Computed values

hybrid DFT (HSE06) predicts that BaTa2O6 (P4/mmm, #123) has a calculated least direct gap of 4.02 eV. As measured, BaTa2O6 (tetragonal, P4/mbm) has a band gap of 3.8 eV.

hybrid DFT (HSE06) predicts that Cs3YBi2 (Ibam, #72) has a calculated least direct gap of 0.96 eV.